At the HSE06 hybrid DFT level, a single O2 molecule in an interstitial position in amorphous 3:1 In-Ga oxide (Fermi level at the conduction band minimum, against O2 gas) (remark: a learned potential made the glass; not checked against measurements, and a related check on crystals missed; without dispersion) shows a standard deviation over sites beside voids of the formation energy (charge 0) of 0.24 eV, a standard deviation over sites beside voids of the formation energy (charge -1) of 0.31 eV and a standard deviation over sites beside voids of the formation energy (charge -2) of 0.24 eV.
According to optB88-vdW on rev-vdW-DF2 geometries, an ordered monolayer of the phosphonic acid C6H6F9O3P (R-PO(OH)2 → RPO3H* + H*, R = 1H,1H,2H,2H-perfluorohexyl, H* on a surface anion) on bare SnO2(110) in the rutile structure (1.86 molecules per nm², 2 per cell) (remark: this kind of calculation missed its lab check; sensitive to the slab's thickness; such changes were mostly too negative; protons moved, so the layer isn't quite the equation's product) has a change in work function on coating (the step in the vacuum level, with no band bending) of -0.06 eV.